Calculated properties

crystal; symmetry; theory; remark; formation energy [eV/atom]
BaLi2MgO8V2; P-3, no. 147; DFT (r2SCAN); -; -2.8
Li2PbS2Se2Sn; C2, no. 5; TPSS; -; -0.8
Al3AsGaN3; Cm, no. 8; DFT (LDA); doubtful: it includes the strain energy of another functional's geometry; -0.9
ordered Cs0.5Rb0.5K0.75Na0.25S; Fmm2, no. 42; r2SCAN+D3(BJ)-ATM; doubtful: it includes the strain energy of another functional's geometry; -1.3
Zr4C3N; Pm-3m; DFT (r2SCAN); -; -1.3
F3O3Rb3W; R3, no. 146; DFT-PBEsol; -; -2.6
Ag2MgSnTe4; I-4, no. 82; SevenNet-l3i5 (machine-learned potential); -; -0.3
CHf3N3Ti; Pm-3m, no. 221; RPA@r2SCAN; -; -1.6
Ir4ScY; F-43m, no. 216; rVV10; -; -0.8
InLa3O; P4/mmm, no. 123; DFT-PBEsol; -; -1.4
Cu2MgSiTe4; I-4, no. 82; hybrid DFT (HSE06); -; -0.4
AgCaGaMg; F-43m, no. 216; DFT (r2SCAN); -; -0.3